Simulation summary

monoclinic Al3GaSe6 (Cm, #8) (-1.5% biaxial strain in the (001) plane) was studied in HSEsol, where its computed bandgap energy equals 2.71 eV.